With r2SCAN+rVV10, we obtain for Hg1 S2 Ta1 (No. 166) a spectral bandwidth of optical hyperbolicity of 0.03 eV, a C* value in CIELAB colour space of 10, a CIELAB lightness of 70, an a* of 5, a color coordinate b* of 8 and a plasma energy (minimum over polarisation directions) of 2.12 eV.